Computed values

Compound; Space group; Case; Theory; Calculated energy gap [eV]
MgSnZn2Te4; C2/m; on the lattice of CdSnZn2Te4; DFT-HSE06; 0.00
orthorhombic Al2B3N5; No. 44; -; DFT-HSE06; 4.53
monoclinic Zr2HfCa3N6; No. 12; -; DFT-HSE06; 1.41
triclinic Al2ZnSeTe3; No. 1; under uniaxial strain of -2.25% in the [001] direction; DFT-HSE06; 2.46
trigonal HgCd3STe3; No. 156; -; DFT-HSE06; 0.64
monoclinic Pb2AgBr5; No. 15; -; optB88-vdW; 1.92
La2AgSn; Fm-3m; -; rev-vdW-DF2; 0.00
orthorhombic Pt2MnMg; No. 65; -; PBEsol+DMFT; 0.00